DFT results

gaseous TeMe(OSiMe3)⁻, doublet, anion of: methyl(trimethylsiloxo)tellurium by ωB97X-D3(BJ) => Te(center)–C(ligand) distance 2.130 Å, r(Te-O) 2.482 Å, C–Te–O angle 78 °